Calculated properties

We ran DFT (PBEsol) on tetragonal Al3Mn2Pd in P4/mmm (spins ferromagnetic) and found that its net spin moment is 0.7 μB per atom.

We ran hybrid DFT (HSE06) on orthorhombic GaMgNiO4 in Imma (+1% biaxial strain in the (100) plane) and found that its net spin moment is 0.1 μB per atom.